NASICON-type SrZr4(PO4)6, Al_Zr, site 6c at 0 0 0.15
functional: r²SCAN with HSE06 band edges
remark: further charges may be stable
number of unpaired electrons in the 0 charge state: 1
number of unpaired electrons in the -1 charge state: 0.00

cubic ordered GaSb0.75As0.25 in P-43m, Sb_Ga
functional: r²SCAN+rVV10 with HSE06 band edges
remark: further charges may be stable
number of unpaired electrons in the +2 charge state: 0.00
number of unpaired electrons in the +1 charge state: 1